Computed values

According to DFT-r2SCAN, Mg₄RhPd₂Au (#166) (-2% uniaxial strain along [0001]) (remark: without LO-TO splitting) has a highest Γ-point phonon frequency of 315 cm⁻¹.

According to LDA (VWN), Sr2Ca2P2S (I4/mmm) (remark: doubtful) has a conduction-band effective mass of 0.14 m₀.

At the DFT-PBEsol level, MgHf2Au3 (P4/mmm) shows an atomic volume of 18.3 Å3/atom.

According to DFT-PBEsol, Ba₂Br₅ (#72) (-1.5% biaxial strain in the (001) plane) has a strain energy Es of 2.692 meV atom⁻¹ and a mean in-plane stress (negative in compression) of -0.951 GPa.

According to DFT (LDA), Mo₂Al₃ (#43) (on the lattice of Nb2Al3) has a density of states within about 0.2 eV of the Fermi energy of 0.780 states/eV per atom.

At the DFT-r2SCAN level, RbAg2H2F (I4/mmm) (on the lattice of RbK2H2F) shows an average nearest-neighbor distance of 2.056 angstrom and an average of the 6 shortest interatomic distances from the Ag site of 2.725 angstrom.

At the DD-PBE0 level, K2SrSnS4 (I-42m) (-1.5% biaxial strain in the (001) plane) shows a computed Eg of 4.04 eV.

According to MS2, Nb4GaSi (I422) has a computed Eg of 0.00 eV.

According to DFT-HSE06, Au₅In (#187) has a formation energy per atom of 0.01 eV atom⁻¹.

According to DFT-PBEsol, BaYCuS3 (Cmcm) (+3.38% shear strain between [001] and [010]) (remark: doubtful) has an average ε∞ of 7.004 and a direction-averaged n(0) of 2.647.

According to DFT (LDA), YAg₂GaSi (#63) (remark: doubtful: it includes the strain energy of another functional's geometry) has a formation energy per atom of -0.45 eV atom⁻¹.

According to PET-MAD-S 1.6 (machine-learned potential), Ga3BP4 (R3m) (+2% uniaxial strain along [0001], other dimensions held) has a strain energy Es of 4.773 meV atom⁻¹ and a longitudinal stress in uniaxial tension (+) or compression (−) of 4.211 GPa.

According to DFT-r2SCAN, YRhH₆ (#166) (on the lattice of LaRhH6) has a computed minimum direct energy gap of 2.473 eV.

According to PBEsol+DMFT, Ni5Ag (P4/mmm) has a largest long-lived d-shell local moment in the paramagnetic state of 0.382 μB, a highest instantaneous on-site magnetic moment of the d electrons of 1.042 μB and a mass enhancement m*/m of 2.461.

At the mBEEF level, ZnGe₂ (#225) shows an atomic volume of 19.0 Å3/atom.

According to r2SCAN+rVV10, FeRh₂In (#123) (-4.5% uniaxial strain along [100]) has a density of states within about 0.2 eV of the Fermi energy of 0.399 states/eV per atom, an average vF of 4.742 10⁵ m/s, a spin polarization near the Fermi level of -23.40 %, a maximum spin magnetic moment on a single atom of 3.450 μB and a longitudinal stress in uniaxial tension (+) or compression (−) of -6.804 GPa.